Calculated properties

compound	system	functional	remark	⁶⁷Zn quadrupole coupling constant (C_Q) [MHz]	η (EFG)
amorphous InGaZnO₄ with a low mass density of 5.53 g cm⁻³	Zn atom (bonded to 4 O; 2.62 Å from the defect) at interstitial H (charge -1; as H on metal; nearest metals Ga at 1.6 Å, In at 2.5 Å, In at 2.5 Å, Zn at 2.6 Å and Ga at 2.6 Å)	r2SCAN meta-GGA	such values missed their lab check; a learned potential made the glass; usually not the lowest form at this charge	36.4	0.13